Sr$_2$TiMnO$_6$ in P4/mmm, No. 123 by SCAN (remark: not the ground state) → largest local magnetic moment (spin contribution) 2.609 μ_B